DFT results

NiAs-type TiAs, at 4 GPa
functional: optB88-vdW
volume: 17.3 Å^3/atom

Ga5P3Sb2 [No. 160]
functional: PBEsol
unit cell dimension a: 4.035 Å
c-axis lattice parameter: 49.62 Å
calculated density: 4.877 g cm⁻³
⟨dNN⟩: 2.409 Å
minimum distance from Ga to its nearest neighbors: 2.343 Å
first-shell Ga bond distance (max.): 2.641 Å